{"compound": "TlPrTe2", "space_group": "R-3m", "method": "r2SCAN+rVV10 and r2SCAN", "frequency of the most intense IR-active phonon [cm-1]": 104, "highest infrared intensity among the vibrational modes [km/mol]": 588, "combined IR intensity of all vibrational modes [km/mol]": 835, "highest polar LO phonon frequency [cm-1]": 160}
{"compound": "Sr2GaNbO6", "space_group": "I4/m", "method": "DFT (r2SCAN)", "frequency of the most intense IR-active phonon [cm-1]": 238, "highest infrared intensity among the vibrational modes [km/mol]": 3296, "combined IR intensity of all vibrational modes [km/mol]": 11531, "highest polar LO phonon frequency [cm-1]": 759}
{"compound": "antifluorite potassium hexachloroplatinate", "method": "r2SCAN+rVV10 and r2SCAN", "frequency of the most intense IR-active phonon [cm-1]": 337, "highest infrared intensity among the vibrational modes [km/mol]": 333, "combined IR intensity of all vibrational modes [km/mol]": 601, "highest polar LO phonon frequency [cm-1]": 349}
{"compound": "BaCrSeO6", "space_group": "C2", "method": "r2SCAN and HSE06", "frequency of the most intense IR-active phonon [cm-1]": 416, "highest infrared intensity among the vibrational modes [km/mol]": 1237, "combined IR intensity of all vibrational modes [km/mol]": 6611, "highest polar LO phonon frequency [cm-1]": 761}
{"compound": "Sr2ZnGe2OS6", "space_group": "P-42_1m", "method": "DFT (r2SCAN)", "frequency of the most intense IR-active phonon [cm-1]": 686, "highest infrared intensity among the vibrational modes [km/mol]": 1022, "combined IR intensity of all vibrational modes [km/mol]": 4473, "highest polar LO phonon frequency [cm-1]": 703}
{"compound": "Cs2KRh(CN)6", "space_group": "P21/c", "method": "DFT (r2SCAN)", "frequency of the most intense IR-active phonon [cm-1]": 2175, "highest infrared intensity among the vibrational modes [km/mol]": 337, "combined IR intensity of all vibrational modes [km/mol]": 1774, "highest polar LO phonon frequency [cm-1]": 2182}
{"compound": "YbBi2O4Cl", "space_group": "P4/mmm", "method": "r2SCAN and HSE06", "frequency of the most intense IR-active phonon [cm-1]": 285, "highest infrared intensity among the vibrational modes [km/mol]": 3786, "combined IR intensity of all vibrational modes [km/mol]": 6326, "highest polar LO phonon frequency [cm-1]": 560}
{"compound": "Ba2La2O5", "space_group": "Pnma", "method": "DFT (r2SCAN)", "frequency of the most intense IR-active phonon [cm-1]": 189, "highest infrared intensity among the vibrational modes [km/mol]": 843, "combined IR intensity of all vibrational modes [km/mol]": 7804, "highest polar LO phonon frequency [cm-1]": 549}
{"compound": "CaAgScS3", "space_group": "P2_1/m", "method": "DFT (r2SCAN)", "frequency of the most intense IR-active phonon [cm-1]": 222, "highest infrared intensity among the vibrational modes [km/mol]": 698, "combined IR intensity of all vibrational modes [km/mol]": 3186, "highest polar LO phonon frequency [cm-1]": 349}
{"compound": "CuIn5Se4S4", "space_group": "P-42m", "method": "r2SCAN+rVV10 and r2SCAN", "frequency of the most intense IR-active phonon [cm-1]": 332, "highest infrared intensity among the vibrational modes [km/mol]": 997, "combined IR intensity of all vibrational modes [km/mol]": 3139, "highest polar LO phonon frequency [cm-1]": 349}
{"compound": "SbB2O4F", "space_group": "P3_2", "method": "DFT (r2SCAN)", "frequency of the most intense IR-active phonon [cm-1]": 992, "highest infrared intensity among the vibrational modes [km/mol]": 1271, "combined IR intensity of all vibrational modes [km/mol]": 8017, "highest polar LO phonon frequency [cm-1]": 1171}
{"compound": "cesium tetrachloropalladate(II) (Cs2PdCl4)", "space_group": "P4/mmm", "method": "r2SCAN+rVV10 and r2SCAN", "frequency of the most intense IR-active phonon [cm-1]": 315, "highest infrared intensity among the vibrational modes [km/mol]": 180, "combined IR intensity of all vibrational modes [km/mol]": 360, "highest polar LO phonon frequency [cm-1]": 326}
{"compound": "SrAuO2", "space_group": "C2/m", "method": "DFT (r2SCAN)", "frequency of the most intense IR-active phonon [cm-1]": 502, "highest infrared intensity among the vibrational modes [km/mol]": 639, "combined IR intensity of all vibrational modes [km/mol]": 2047, "highest polar LO phonon frequency [cm-1]": 643}
{"compound": "BaAg2SiSe3S", "space_group": "P1", "method": "r2SCAN+rVV10 and r2SCAN", "frequency of the most intense IR-active phonon [cm-1]": 496, "highest infrared intensity among the vibrational modes [km/mol]": 516, "combined IR intensity of all vibrational modes [km/mol]": 1870, "highest polar LO phonon frequency [cm-1]": 517}
{"compound": "Cu2MoO4", "space_group": "Fddd", "method": "DFT (r2SCAN)", "frequency of the most intense IR-active phonon [cm-1]": 864, "highest infrared intensity among the vibrational modes [km/mol]": 1151, "combined IR intensity of all vibrational modes [km/mol]": 3422, "highest polar LO phonon frequency [cm-1]": 936}
{"compound": "Y3O4Cl", "space_group": "Cmcm", "method": "DFT (r2SCAN)", "frequency of the most intense IR-active phonon [cm-1]": 390, "highest infrared intensity among the vibrational modes [km/mol]": 1689, "combined IR intensity of all vibrational modes [km/mol]": 5895, "highest polar LO phonon frequency [cm-1]": 647}
{"compound": "SrBi3CuS6", "space_group": "Pmc2_1", "method": "DFT (r2SCAN)", "frequency of the most intense IR-active phonon [cm-1]": 108, "highest infrared intensity among the vibrational modes [km/mol]": 990, "combined IR intensity of all vibrational modes [km/mol]": 7269, "highest polar LO phonon frequency [cm-1]": 300}
{"compound": "Hg3ZrSe2Cl6", "space_group": "P21/c", "method": "r2SCAN+rVV10 and r2SCAN", "frequency of the most intense IR-active phonon [cm-1]": 279, "highest infrared intensity among the vibrational modes [km/mol]": 644, "combined IR intensity of all vibrational modes [km/mol]": 2878, "highest polar LO phonon frequency [cm-1]": 333}
{"compound": "Ni5O8", "space_group": "C2/m", "method": "PBEsol+U", "frequency of the most intense IR-active phonon [cm-1]": 625, "highest infrared intensity among the vibrational modes [km/mol]": 1465, "combined IR intensity of all vibrational modes [km/mol]": 5395, "highest polar LO phonon frequency [cm-1]": 694}
{"compound": "Mg2SeS", "space_group": "I-42d", "method": "DFT (r2SCAN)", "frequency of the most intense IR-active phonon [cm-1]": 310, "highest infrared intensity among the vibrational modes [km/mol]": 373, "combined IR intensity of all vibrational modes [km/mol]": 1348, "highest polar LO phonon frequency [cm-1]": 399}
{"compound": "CaAg6F8", "space_group": "R-3", "method": "DFT (r2SCAN)", "frequency of the most intense IR-active phonon [cm-1]": 301, "highest infrared intensity among the vibrational modes [km/mol]": 881, "combined IR intensity of all vibrational modes [km/mol]": 2977, "highest polar LO phonon frequency [cm-1]": 375}
{"compound": "Na2Te2O7", "space_group": "Imma", "method": "DFT (r2SCAN)", "frequency of the most intense IR-active phonon [cm-1]": 666, "highest infrared intensity among the vibrational modes [km/mol]": 1330, "combined IR intensity of all vibrational modes [km/mol]": 7519, "highest polar LO phonon frequency [cm-1]": 838}
{"compound": "TlNb2PS10", "space_group": "Pc", "method": "r2SCAN+rVV10 and r2SCAN", "frequency of the most intense IR-active phonon [cm-1]": 616, "highest infrared intensity among the vibrational modes [km/mol]": 423, "combined IR intensity of all vibrational modes [km/mol]": 2072, "highest polar LO phonon frequency [cm-1]": 627}
{"compound": "Zr3GeO8", "space_group": "I-42m", "method": "DFT (r2SCAN)", "frequency of the most intense IR-active phonon [cm-1]": 545, "highest infrared intensity among the vibrational modes [km/mol]": 4254, "combined IR intensity of all vibrational modes [km/mol]": 13351, "highest polar LO phonon frequency [cm-1]": 797}
{"compound": "VP2O6", "space_group": "C2/c", "method": "r2SCAN+U and HSE06", "frequency of the most intense IR-active phonon [cm-1]": 882, "highest infrared intensity among the vibrational modes [km/mol]": 1503, "combined IR intensity of all vibrational modes [km/mol]": 6865, "highest polar LO phonon frequency [cm-1]": 1355}
{"compound": "RhSeF", "space_group": "P3m1", "method": "r2SCAN+rVV10 and r2SCAN", "frequency of the most intense IR-active phonon [cm-1]": 213, "highest infrared intensity among the vibrational modes [km/mol]": 704, "combined IR intensity of all vibrational modes [km/mol]": 845, "highest polar LO phonon frequency [cm-1]": 365}
{"compound": "Ba3InRuIrO9", "space_group": "P63mc", "method": "r2SCAN and HSE06", "frequency of the most intense IR-active phonon [cm-1]": 567, "highest infrared intensity among the vibrational modes [km/mol]": 3319, "combined IR intensity of all vibrational modes [km/mol]": 14920, "highest polar LO phonon frequency [cm-1]": 776}
{"compound": "GaMoF6", "space_group": "R-3", "method": "r2SCAN+U and HSE06", "frequency of the most intense IR-active phonon [cm-1]": 522, "highest infrared intensity among the vibrational modes [km/mol]": 1007, "combined IR intensity of all vibrational modes [km/mol]": 2434, "highest polar LO phonon frequency [cm-1]": 648}
{"compound": "SrCaSn2O6", "space_group": "Pmc2_1", "method": "DFT (r2SCAN)", "frequency of the most intense IR-active phonon [cm-1]": 619, "highest infrared intensity among the vibrational modes [km/mol]": 860, "combined IR intensity of all vibrational modes [km/mol]": 7392, "highest polar LO phonon frequency [cm-1]": 735}
{"compound": "MgTiSiO5", "space_group": "Cc", "method": "DFT (r2SCAN)", "frequency of the most intense IR-active phonon [cm-1]": 863, "highest infrared intensity among the vibrational modes [km/mol]": 1261, "combined IR intensity of all vibrational modes [km/mol]": 10511, "highest polar LO phonon frequency [cm-1]": 1048}
{"compound": "bismuth tantalate (BiTaO4)", "space_group": "I4_1/a", "method": "DFT (r2SCAN)", "frequency of the most intense IR-active phonon [cm-1]": 608, "highest infrared intensity among the vibrational modes [km/mol]": 3581, "combined IR intensity of all vibrational modes [km/mol]": 7705, "highest polar LO phonon frequency [cm-1]": 786}
{"compound": "Ba3In2MoO9", "space_group": "P-3m1", "method": "DFT (r2SCAN)", "frequency of the most intense IR-active phonon [cm-1]": 157, "highest infrared intensity among the vibrational modes [km/mol]": 3009, "combined IR intensity of all vibrational modes [km/mol]": 16987, "highest polar LO phonon frequency [cm-1]": 754}